Computed values

According to r2SCAN+U, AgMnAs2O7 (space group C2, no. 5) (remark: the magnetic order is undecided) has a magnetic moment per atom of 0.00 μ_B/atom.
According to r2SCAN, SrCeH5 (space group Cc, no. 9) (remark: the magnetic order is undecided) has a magnetic moment per atom of 0.14 μ_B/atom.
At the r2SCAN level, V5Ge2B (space group I4/mcm, no. 140) shows a magnetic moment per atom of 0.00 μ_B/atom.
At the r2SCAN level, Li2IrF6 (space group P-31m) shows a magnetic moment per atom of 0.00 μ_B/atom.
According to r2SCAN+rVV10, RbNa(OH)2 (space group I4/mcm) has a magnetic moment per atom of 0.00 μ_B/atom.
According to r2SCAN+rVV10, SrYScTe4 (space group P2/m, no. 10) has a magnetic moment per atom of 0.00 μ_B/atom.
According to r2SCAN+rVV10, Ti3Zn2Ga (space group P4/mmm) (remark: the magnetic order is undecided) has a magnetic moment per atom of 0.00 μ_B/atom.
According to r2SCAN, Sc3Au4Zn2 (space group I4/mmm, no. 139) has a magnetic moment per atom of 0.00 μ_B/atom.
At the r2SCAN level, Ti6ON2 (space group P-31m) shows a magnetic moment per atom of 0.00 μ_B/atom.
At the HSE06 level, pyrochlore Dy2Sn2O7 (remark: 4f moments left out) shows a magnetic moment per atom of 0.00 μ_B/atom.
According to r2SCAN, Ti2GeN (space group P63/mmc, no. 194) has a magnetic moment per atom of 0.00 μ_B/atom.
According to r2SCAN+rVV10, Bi5ScO9 (space group Cm, no. 8) has a magnetic moment per atom of 0.00 μ_B/atom.
At the LAK level, CsZn4P3 (space group P4/mmm, no. 123) shows a magnetic moment per atom of 0.00 μ_B/atom.
According to r2SCAN, Fe5Ge2 (space group C2/m, no. 12) has a magnetic moment per atom of 1.87 μ_B/atom.
At the r2SCAN level, Li5PS (space group P4/mmm) shows a magnetic moment per atom of 0.00 μ_B/atom.
At the r2SCAN level, C49 TiSi2 shows a magnetic moment per atom of 0.00 μ_B/atom.
At the optB86b-vdW level, TbThC (space group R3m, no. 160) (remark: 4f moments left out; the magnetic order is undecided) shows a magnetic moment per atom of 0.15 μ_B/atom.
At the r2SCAN+rVV10 level, K4Sr(CN2)3 (space group Im-3m, no. 229) shows a magnetic moment per atom of 0.00 μ_B/atom.
At the r2SCAN level, rock-salt YSb shows a magnetic moment per atom of 0.00 μ_B/atom.
At the r2SCAN+rVV10 level, Heusler Ni2ZnGe shows a magnetic moment per atom of 0.00 μ_B/atom.
At the r2SCAN level, Mn5Al (space group Cmmm, no. 65) (remark: the magnetic order is undecided) shows a magnetic moment per atom of 0.33 μ_B/atom.
According to r2SCAN, ScSbTe3 (space group Pnma, no. 62) has a magnetic moment per atom of 0.00 μ_B/atom.
According to r2SCAN, Zr2Rh6B (space group Fm-3m, no. 225) has a magnetic moment per atom of 0.00 μ_B/atom.
At the r2SCAN+rVV10 level, MnAl2Te4 (space group I-42m, no. 121) shows a magnetic moment per atom of 0.00 μ_B/atom.
At the r2SCAN level, Ti3NbIn2N2 (space group P3m1, no. 156) (remark: the magnetic order is undecided) shows a magnetic moment per atom of 0.02 μ_B/atom.
According to r2SCAN, CsMgH3 (space group R-3m, no. 166) has a magnetic moment per atom of 0.00 μ_B/atom.
According to HSEsol, Zn3In2Te6 (space group R3, no. 146) has a magnetic moment per atom of 0.00 μ_B/atom.
According to r2SCAN, NaNbO3 (space group R3c) has a magnetic moment per atom of 0.00 μ_B/atom.
According to r2SCAN, Ti3CN2 (space group P-3m1, no. 164) has a magnetic moment per atom of 0.00 μ_B/atom.
According to r2SCAN, HfMnGe (space group Pnma, no. 62) has a magnetic moment per atom of 0.00 μ_B/atom.
At the r2SCAN level, Sc3Ni8Ag (space group R3m) (remark: the magnetic order is undecided) shows a magnetic moment per atom of 0.05 μ_B/atom.
According to r2SCAN+U, PbTiO4 (space group I41md, no. 109) has a magnetic moment per atom of 0.00 μ_B/atom.